Within DFT (LDA), the (100) surface of SnSi3 (space group P2/m) (11.4 Å film, hydrogen-capped) is found to have an electron affinity of 4.1 eV.

A freestanding sheet of HfSSe was studied in DFT (PBE), where its electron affinity equals 5.0 eV.